DFT results

EuRbS$_4$ (P4/nbm, tetragonal) was studied in LDA, where its TD-DFT optical penetration depth δ$_p$ at λ = 30.4 nm equals 42.8 nm, its TD-DFT optical penetration depth δ$_p$ at λ = 58.4 nm equals 13.1 nm, its reflectivity at 30.4 nm (TDDFT) equals 0.58 %, its reflectivity at 58.4 nm (TDDFT) equals 6.0 % and its absorption length ratio L$_{abs}$(30.4 nm)/L$_{abs}$(58.4 nm) equals 3.3. Within LDA, HLi$_3$S (P4/mbm, tetragonal) is found to have a TD-DFT optical penetration depth δ$_p$ at λ = 30.4 nm of 597.4 nm, a TD-DFT optical penetration depth δ$_p$ at λ = 58.4 nm of 27.0 nm, a reflectivity at 30.4 nm (TDDFT) of 0.08 %, a reflectivity at 58.4 nm (TDDFT) of 5.1 % and an absorption length ratio L$_{abs}$(30.4 nm)/L$_{abs}$(58.4 nm) of 22.1.